| crystal | space group | measured | functional | calculated E_gap [eV] |
|---|---|---|---|---|
| wurtzite AlN | P63mc | band gap 5.9 eV (hexagonal, 293 K) | PBE | 4.19 |